Compound  Symmetry  Case  Method  Result
Ir3CuAl6  P3m1  +2% biaxial strain in the (0001) plane, other dimensions held  r2SCAN  mean distance to the closest neighbouring atom 2.513 Å; minimum distance from Al to its nearest neighbors 2.444 Å; d_max from Al to its first coordination shell 3.234 Å
Ga2ZnCo9  P4/mmm  -  TM  largest on-site spin moment 1.570 μ_B
Li5PTe  P4/mmm  -  vdW-DF3-opt2  reciprocal of the direction-averaged inverse hole effective mass 0.484 m₀
AlNiMg2  P6_3/mmc  -  PBEsol  mean density of states in a window of roughly ±0.2 eV centred on EF 0.351 states/eV per atom